Simulation summary

Calculations on a neutral tungsten-site vacancy (V_W) in NbW2ReSe8 (space group Imm2) (24 atoms per supercell, pure elements as reference) with PET-OMAD-S+D3(BJ) (machine-learned potential) yield a ΔE_f of 4.54 eV.
With DFT-HSE06, we obtain for a neutral zirconium-site vacancy (V_Zr) (site 2 of 2) in HfZr3Co4 (space group Pmmm) (32 atoms/cell) a DOS within ~0.4 eV of E_F of 0.672 states/eV per atom.
Calculations on Ba2PtPdGa6(11-20) (space group R-3m) (d_slab = 6.5 Å) with DFT-HSE06 yield a computed bandgap of 0.00 eV.
Calculations on ZrTi5(10-10) (space group P-62m) (d_slab = 13.3 Å) with DFT-r2SCAN yield a work function φ of 3.22 eV.
Calculations on MgNb17C9 (space group Cm) with DFT-r2SCAN yield a lattice parameter a of 11.27 Å, a cell parameter along the b axis of 9.419 Å and a cell length c of 7.373 Å.
Calculations on the (100) surface of Ag2TeI4 (space group I4/m) (12.0 Å film) with N12-SX yield a computed bandgap of 1.85 eV.
Calculations on Si2CSn(100) (space group Fmm2) (d_slab = 5.5 Å) with DFT-HSE06 (remark: doubtful: it includes the strain energy of another functional's geometry) yield a γ_surf of 1.16 J m⁻².
With SevenNet-l3i5 (machine-learned potential), we obtain for a neutral hafnium-site vacancy (v_Hf) in a sheet of HfVS2Se2 (36 atoms per supercell, pure elements as reference) a ΔE_f of 6.38 eV.